| Compound | Space group | System | Functional | Remark | Result |
|---|---|---|---|---|---|
| 3C-SiC | F-43m | Pt on Si's site, charge +2 | hybrid DFT (HSE06) | from a small supercell, whose images affect the defect strongly | on-site IFC of Pt (isotropic) 20.7 eV/Å² |
| zinc blende GeSi | - | Si-site Pt, ordered model, neutral | DFT-PBEsol | rough, as its electronic state depends on the k-points; rough, as an atom is too loosely held to be harmonic; the force constants are rough | on-site IFC of Pt (softest axis) 11.9 eV/Å²; Pt self-force constant in the principal direction of intermediate stiffness 11.9 eV/Å²; largest eigenvalue of the on-site force-constant matrix of Pt 17.1 eV/Å² |
| w-AlN | - | Al-site Pt, neutral, 3 unpaired electrons | hybrid DFT (HSE06) | - | on-site IFC of Pt (isotropic) 11.8 eV/Å² |